Computed values

Q: What does transition-state theory on PBEsol with r²SCAN+rVV10's prefactor give for one adsorbed molybdenum atom on the (211) surface of Mo (remark: the same calculation in r2SCAN+rVV10 missed its lab check on barriers; the prefactor is assumed, and may be tenfold off)?
A: The surface exchange rate per path for the adatom at 25 °C is 1.6e-08 s⁻¹, the surface exchange rate per path for the adatom at 100 °C is 0.00019 s⁻¹, the surface exchange rate per path for the adatom at 250 °C is 8.5 s⁻¹ and the surface exchange rate per path for the adatom at 400 °C is 3200 s⁻¹.

Task: estimate the PBEsol ΔSCF on r²SCAN+rVV10 geometries result for a C atom (in C12H34N4Zr; bonded to 3 H and N; one of 4 alike) of reacted Zr(NEtMe)4 (turned into C12H34N4Zr (with H2 from the slab, on O)) on amorphous SiO2 with 4.1 OH groups/nm² (surface coverage 0.69 nm⁻²) (remark: its lab check passed, but had no case like this; one small patch, and a learned potential made the glass; the surface is metastable, as it has a lower form; other products may be lower).
Answer: E_B(C 1s) (adsorbate-free surface E_vac = 0, calibrated to one experimental line) 291.41 eV

Task: estimate the optB88-vdW//rev-vdW-DF2 result for the reaction SiCl3F* → SiCl2F* + Cl* on Si-terminated IrSi(011) (axes b < a < c) (remark: not checked against measurements).
Answer: ΔE_r (each adsorbed species calculated separately) -1.51 eV

Task: estimate the r²SCAN on HSE06 geometries result for chromium incorporated on the silicon sublattice in β-Si3N4 (charge 0, spin 1, about Cs symmetry, nucleus: Cr with 4 N at 1.79 to 1.84 Å, part of the defect and with the most spin).
Answer: atomic spin population (Voronoi partitioning) 1.856 electrons